Calculated properties

compound; symmetry; system; functional; remark; ΔEf [eV]
Si3CGe2; Cm; neutral vacancy on the silicon sublattice (site 3 of 3), pure-element reservoirs, 36-atom supercell; r²SCAN; -; 3.30
FePd7; I4/mmm; neutral vacancy on the palladium sublattice (next to 2 Fe and 10 Pd), iron-rich, 32 atoms/cell; PET-OMat-S (machine-learned potential); -; 1.26
Ag8Al3; C2/m; neutral aluminum antisite on the silver site (site 3 of 4), aluminum-rich, 33 atoms/cell; r²SCAN; -; -0.02
Pb4S2SeTe; R-3m; neutral Pb-on-Te antisite, 32-atom cell, from the pure elements; r²SCAN; -; 2.64
ZrNbMo; Imma; neutral molybdenum antisite on the zirconium site, pure-element reservoirs, 36-atom supercell; r²SCAN+D3(BJ); -; 1.07
Na4Ag2SbBi; Amm2; neutral bismuth antisite on the sodium site (site 2 of 2), pure-element reservoirs, 32-atom supercell; LDA; doubtful: it includes the strain energy of another functional's geometry; 1.25
MnAt2; C2/m; neutral native manganese interstitial, manganese-rich, 36 atoms/cell; mBEEF; doubtful: it includes the strain energy of another functional's geometry; 2.47
InGaAl2N4; I-42m; neutral Ga-on-N antisite, 40-atom cell, from the pure elements; HSE06; -; 7.21
Sn2Pt3S3Se7; P3m1; neutral native platinum interstitial, pure-element reservoirs, 45-atom supercell; r²SCAN; doubtful: it includes the strain energy of another functional's geometry; 1.14
MgLa2Y; P4mm; neutral yttrium antisite on the lanthanum site (next to 8 La and 4 Y), pure-element reservoirs, 32-atom supercell; PBEsol; -; 0.08
CdZn3Se4; Pmm2; neutral Zn-on-Cd antisite, 32-atom cell, from the pure elements; r²SCAN+rVV10; -; -0.21
MnPt5; C2/m; neutral platinum antisite on the manganese site, manganese-rich, 36 atoms/cell; MACE-MPA-0 (machine-learned potential); -; 1.33
Ti2SiAsTe2; -; neutral As-on-Ti antisite in a sheet, 24-atom cell, from the pure elements; PET-OMAD-S (machine-learned potential); -; 3.42
LaRh2P2; I4/mmm; neutral vacancy on the rhodium sublattice (5-fold site), pure-element reservoirs, 30-atom supercell; r²SCAN+SOC; doubtful: it includes the strain energy of another functional's geometry; 2.28
Y2PtSi; Amm2; neutral vacancy on the silicon sublattice, pure-element reservoirs, 24-atom supercell; AM05; doubtful: it includes the strain energy of another functional's geometry; 2.12
Mg3Ag4Al; R-3m; neutral Mg-on-Ag antisite (8-fold site), 32-atom cell, from the pure elements; rev-vdW-DF2; doubtful: it includes the strain energy of another functional's geometry; 0.83
MgYSc2Cu4; R-3m; neutral Sc vacancy, 32-atom cell, from the pure elements; PBEsol; -; 2.14
Y2IrNi3As4; P-4m2; neutral native iridium interstitial, pure-element reservoirs, 30-atom supercell; HSE06; doubtful: it includes the strain energy of another functional's geometry; 1.57
In7P6Sb; P1; neutral vacancy on the phosphorus sublattice (site 1 of 6), pure-element reservoirs, 28-atom supercell; r²SCAN; -; 2.96
YZnGa2; P4/mmm; neutral Y interstitial, 32-atom cell, from the pure elements; PET-OMAD-S (machine-learned potential); -; -1.17
Hf4ZrS8Te2; P3m1; neutral vacancy on the sulfur sublattice (site 4 of 8), pure-element reservoirs, 45-atom supercell; r²SCAN+D3(BJ); -; 4.56
W3MoSSe7; Pm; neutral vacancy on the selenium sublattice (site 6 of 7), pure-element reservoirs, 24-atom supercell; MS-B86bl; doubtful: it includes the strain energy of another functional's geometry; 2.70
Y4BiAs2Se; P2/m; neutral native bismuth interstitial, pure-element reservoirs, 32-atom supercell; r²SCAN+SOC; doubtful: it includes the strain energy of another functional's geometry; 3.74
BaSrGa4O8; Imm2; neutral vacancy on the gallium sublattice, pure-element reservoirs, 28-atom supercell; PBEsol; -; 9.71
Cs5AuO2Se; P4/mmm; neutral selenium antisite on the gold site, pure-element reservoirs, 36-atom supercell; PET-OMat-S (machine-learned potential); -; 0.05
Pb3SSe2; P21/m; neutral vacancy on the selenium sublattice (site 1 of 2), pure-element reservoirs, 24-atom supercell; SevenNet-l3i5 (machine-learned potential); -; 1.92
Mo3Co2N; P4132; neutral vacancy on the molybdenum sublattice, pure-element reservoirs, 24-atom supercell; r²SCAN; -; 2.09
Sc4GaTe2Se; P2/m; neutral native tellurium interstitial, pure-element reservoirs, 32-atom supercell; MS-PBEl; doubtful: it includes the strain energy of another functional's geometry; 2.12
HfSnSSe3; -; neutral vacancy on the selenium sublattice (site 2 of 3) in a sheet, pure-element reservoirs, 24-atom supercell; MS1; doubtful: it includes the strain energy of another functional's geometry; 0.96
NaPdTl2F6; I4/mmm; neutral native palladium interstitial, pure-element reservoirs, 30-atom supercell; optPBE-vdW; doubtful: it includes the strain energy of another functional's geometry; 2.40
TiCo2Pt; P4/mmm; neutral cobalt antisite on the platinum site, pure-element reservoirs, 32-atom supercell; LDA; doubtful: it includes the strain energy of another functional's geometry; 1.43
Y2Rh3Si; P63/mmc; neutral Rh-on-Y antisite, 36-atom cell, from the pure elements; r²SCAN; -; 1.68